Simulation summary

Within r²SCAN, tetragonal aluminium monoxycarbide [I-42d] (remark: without LO-TO splitting) is found to have a top zone-centre optical mode of 830 1/cm.
tetragonal MgAg2SiSe4 [I-42m] (under uniaxial strain of +3% in the [001] direction) was studied in N12-SX, where its theoretical smallest direct gap equals 1.893 eV, its E_strain equals 2.402 meV per atom and its uniaxial stress (tension positive) equals 1.076 GPa.
Within HSE, rhombohedral CdScAsSe [R3m] is found to have a theoretical electronic band gap of 2.50 eV.
Within HSE, rhombohedral CdGaAsS [R3m] is found to have a theoretical electronic band gap of 1.41 eV.
Within GGA-PBEsol, tetragonal ordered Rb0.5K0.5CaP [P4mm] is found to have an elastic tensor component C13 of 18.39 GPa, an elastic tensor component C33 of 41.65 GPa, an elastic tensor component C44 of 5.69 GPa, a VRH Poisson's ratio of 0.306, a longitudinal sound speed in the polycrystalline material of 4.152 km s⁻¹ and a polycrystalline shear wave velocity of 2.196 km s⁻¹.
monoclinic ZnGa2SeS3 [Cm] was studied in HSE, where its theoretical electronic band gap equals 2.67 eV.
Within HSE, Pt2CuZn5 [I4/mmm] is found to have a theoretical electronic band gap of 0.00 eV.
YScSb2O8 [I-4m2] was studied in GGA-PBEsol, where its ΔEf equals -2.19 eV atom⁻¹.
Within GGA-PBEsol, Ti4PdHg [P4/mmm] is found to have an elastic tensor component C33 of 152.1 GPa, an elastic tensor component C44 of 90.62 GPa, a VRH Poisson's ratio of 0.320, a longitudinal sound speed in the polycrystalline material of 5.072 km s⁻¹, a polycrystalline shear wave velocity of 2.610 km s⁻¹ and a Debye characteristic temperature from elastic data of 341.1 K.
TaV2N3 [P31m] was studied in vdW-DF2, where its theoretical electronic band gap equals 0.00 eV.
Within GGA-PBEsol, tetragonal NaAlSe2 [I-42d] is found to have a ΔEf of -1.00 eV atom⁻¹.
LiMgAs [F-43m] was studied in PBE0@PBE, where its theoretical smallest direct gap equals 3.132 eV.